DFT results

hafnium oxide HfO2 [#29], H interstitial paired with a substitutional Ta impurity at the Hf site, charge -3, spin 1/2, about C1 symmetry, nucleus: Hf with 8 O at 2.03 to 2.61 Å, 3.65 Å from the atom with the most spin by r2SCAN on HSE06 geometries (remark: the electron may be partly the host's own) → net spin on the atom (in its Voronoi cell) 0.005 electrons